Computed values

With PET-OMat-S+D3(BJ) (machine-learned potential), we obtain for MgHg2ZnTe4 in P3m1, #156 an atomic volume of 32.9 Å3/atom.

With r²SCAN, we obtain for NaAgPtF6 in P312, #149 (remark: without LO-TO splitting) a highest optical phonon frequency at Γ of 569 cm^-1.